Compound, Space group, Theory, Remark, Energy of formation [eV/atom], measured
Sn3SiO8, Cmmm, DFT (PBE), -, -1.81, -
LiCuSb, P63mc, DFT (PBEsol), -, -0.28, -
KScAg₄O₄, I4̄m2, r2SCAN meta-GGA, -, -1.05, -
TlBGaAl₂As₅, R3m, DFT (PBEsol), -, -0.03, -
wurtzite AlN, -, DFT (PBEsol), -, -1.50, "formation enthalpy = -76.1 kcal/mol (298 K, dissociation pressure)"
ordered W₀.₅Mo₀.₅S₀.₇₅Te₁.₂₅, Pm, r2SCAN+D3(BJ), -, -0.46, -
AgBiS₂, Amm2, vdW-DF-C09, -, -0.29, "AgBiS2 (phase not stated): formation enthalpy = -118.6 kJ/mol (298 K, EMF)"
V₂W₃N₅, P6̄m2, DFT-LDA, doubtful: it includes the strain energy of another functional's geometry, -0.95, -
ordered Sn₀.₇₅Ge₀.₂₅, P3m1, vdW-DF, -, 0.05, -
K₄MoCO₆, C2, r2SCAN meta-GGA, -, -1.77, -
Lu2Ru3Fe3Si4, P2/m, DFT (PBEsol), -, -0.65, -
CsLaSn₂S₆, P4/mmm, DFT (PBEsol), -, -0.92, -